Calculated properties

At the r2SCAN+rVV10 level, layered hexagonal phase of Zn₀.₆₇Mg₀.₃₃O with titanium on 2.08% of the cation sites and a compensating cation-vacancy concentration of 2.08% of those sites, constrained to stay flat (cell and ions relaxed to zero stress, single Zn₃₀Mg₁₆TiO₄₈ SQS cell) shows a unit-cell volume per cation site of 22.19 Å³ and a c/a axial ratio of 1.258.
At the ωB97X-D3(BJ) level, gaseous HMe-amd (HMe-amd: N,N'-dimethylacetamidine, Me-amd: N,N'-dimethylacetamidinate) shows an electric dipole moment of 2.53 D.
At the rev-vdW-DF2 on r2SCAN+rVV10 geometries level, the reaction Y-O + H2O → Y-OH + H-O of one molecule with one Y-O bond in amorphous phase of Y₂Si₂O₇ (site: one bond selected for low TS energy, length: 2.32 Å, attacked Y neighbours: 8 O, leaving O neighbours: 1 Si + 2 Y, angles to the bond at O: 100°, 163°) (remark: not checked against measurements; a learned potential made the glass; other bonds change too; the search is unsure in glasses with a metal) shows an energy of the unreacted molecule adjacent to the bond vs. the isolated molecule and guest-free glass of -1.52 eV.
According to rev-vdW-DF2, CHCN(ads) → CH(ads) + CN(ads) on Ni(111) (remark: this method missed its lab check) has a reaction barrier measured from the adsorbed reactant of 0.77 eV.
According to transition-state theory on ωB97M-V//r2SCAN+rVV10, the reaction O-H* + Mo(NtBu)2(NMe2)2 → O-Mo(NtBu)2(NMe2)* + HNMe2 (Mo(NtBu)2(NMe2)2 = bis(tert-butylimido)bis(dimethylamido)molybdenum) at a full inhibitor layer of aniline (bound by aniline + OH* → C6H6N* + H2O; 4.5 per nm²) on a-Al₂O₃ with an OH site density of 7.2 sites/nm² (A = 1.11 nm², P = 10 Pa) (remark: not checked against measurements; a surface atom is drawn up, over an unknown barrier; crowded by its periodic images; from a constrained structure, not a true saddle; one patch of a glass that a learned potential made; the slab has a lower form; with estimated vibrations) has a lg(k/s⁻¹) for the reaction starting from the adsorbed state, 250 °C of -85.9.
At the PBE0-D3(BJ)//ωB97X-D3(BJ) level, the gas-phase ligand exchange Al(CH3)2Cl + BH3 → AlH(CH3)2 + BH2Cl (remark: not checked against measurements) shows an enthalpy change of the reaction at 298 K of 69.8 kJ/mol.
According to rev-vdW-DF2, *AlBr₃ → *AlBr₂ + *Br over Mo(111) (remark: this method missed its lab check) has a reaction barrier measured from the adsorbed reactant of 0.18 eV and an energy of the activated complex relative to the reactant in the gas phase of -4.01 eV.
According to transition-state theory on r2SCAN+rVV10, the reaction O-H* + BuCCH → O-(BuCCH·H)* (BuCCH = 1-hexyne) on methylated amorphous SiO₂ with 2.8 × 10¹⁴ Si-CH₃/cm² and 1.4 × 10¹⁴ OH/cm² (SiOCH model) (A = 1.45 nm², P = 10 Pa) (remark: this method missed its lab check on sticking probabilities; one patch of a glass that a learned potential made; the slab may have a lower form) has an activation energy for reaction out of the adsorbed state from the Arrhenius equation at 250 °C of 1.91 eV, a log10 of the attempt frequency for reaction from the adsorbed state in s⁻¹ at 250 °C of 12.0, a lg(k/s⁻¹) for the reaction starting from the adsorbed state, 250 °C of -6.4, a log10(k_rev/s⁻¹) at 250 °C of -14.2 and a log10 of the reactive sticking probability at 250 °C of -17.2.
At the ωB97M-V//ωB97X-D3(BJ) level, the F-loss channel forming GeCl⁻ in DEA to gaseous GeFCl (remark: not checked against measurements) shows a thermochemical onset at 0 K of 4.21 eV.
At the r2SCAN level, wurtzite AlN co-doped with Zn (8.33% of cation sites) and Hf (8.33% of cation sites) (single-domain (0001) epitaxial film, +2% biaxial strain, alloy modeled by one Al₄₀Zn₄Hf₄N₄₈ SQS) (remark: not checked against measurements) shows a piezoelectric modulus e33 of 2.15 C/m², a piezoelectric modulus e31 of -0.51 C/m², a piezoelectric modulus e15 of -0.16 C/m² and a clamped-film piezoelectric coefficient e31,f of -1.39 C/m².
According to r2SCAN with semicore states, an O atom (bonded to 3 Zn at 1.85 to 1.95 Å) in amorphous Ga-Zn oxide (Ga:Zn = 1:5) (defect-free, quenched sample 1) (remark: such values missed their lab check; a learned potential made the glass) has a nuclear quadrupole coupling constant C_Q of ¹⁷O of 4.69 MHz.
At the r2SCAN level, an O atom (bonded to 1 Ga and 3 Zn at 1.91 to 1.98 Å) in a-GaZnO (Ga:Zn = 1:1) (pristine, quenched model 1) (remark: such values missed their lab check; a learned potential made the glass) shows a nuclear quadrupole coupling constant C_Q of ¹⁷O of 1.85 MHz and an electric field gradient asymmetry parameter of 0.18.
At the rev-vdW-DF2 level, Mo-site Ti in free-standing 2H-MoTe₂ single layer (remark: not checked against measurements) shows a formation enthalpy of the neutral defect with respect to hcp Ti and bcc Mo of -0.44 eV.
According to PW6B95-D3(BJ)//ωB97X-D3(BJ), the reactant-side complex (gas-phase oxidative addition, RhCl(CO)₂ + SiH₂Cl₂ → Rh(SiH₂Cl)Cl₂(CO)₂) (singlet state) (remark: not checked against measurements) has a ΔH(298 K) relative to separated reactants of -74.4 kJ/mol.
According to LAK on r2SCAN geometries, a Zn atom (bonded to 4 O at 1.91 to 2.03 Å) (the 3rd highest in coupling of 3 such) in a-InZnO (In:Zn = 1:1) (pristine, quenched model 1) (remark: such values missed their lab check; a learned potential made the glass) has a ⁶⁷Zn quadrupolar coupling constant C_Q of -18.4 MHz.
According to r2SCAN, interstitial N at the coincidence interface of C54 TiSi2(001) with Ta-terminated WC-type TaN(0001) (most stable interstitial site, one solute atom per 1.38 nm², matched at 7:19 surface cells, rotated by 4.2°, TaN strained by -1.2% and -1.8%, with a the shortest axis and c the longest) (remark: not checked against measurements; an idealized interface, with no sites tried inside the TaN; the host has moments that may be an artifact) has an energy change on segregation from an interstitial site in bulk TiSi₂ (negative if energetically favourable) of -2.27 eV.